Simulation summary

According to r2SCAN, rhombohedral ordered Cd<sub>0.75</sub>Hg<sub>0.25</sub>Te (space group R3m) has a calculated minimum direct band gap of 0.513 eV. In experiments on Cd0.75Hg0.25Te (alloy, F-43m), the optical gap is 1.03 eV (film, electrodeposited, annealed at 300 C, optical absorption).